First-principles data

Task: estimate the rev-vdW-DF2 result for the band of the O-H stretch of weakly hydrogen-bonded OH bonded to Si (mixed with the O-H stretch of OH bonded to Si; one mode per cell) at the reacting site after the step B-O-H* + HfCl4 → B-O-HfCl3* + HCl (earlier: BCl3 binds at O-H and loses Cl as HCl, then H2O replaces the grafted group's Cl with OH, releasing HCl (twice)) on α-cristobalite SiO2(101) with 4.9 single silanols per nm² (1.6 nm² cell) (remark: the product may have lower forms).
Answer: average length of the bonds undergoing the stretching vibration 0.976 Å